First-principles data

LDA predicts that Y2Sc4In2PN [I4/mmm] (remark: doubtful: the cell and its end members may not have kept one structure) has an enthalpy of mixing ΔH_mix from the P4/mmm end members YSc₂InN and YSc₂InP of -7.521 meV per atom.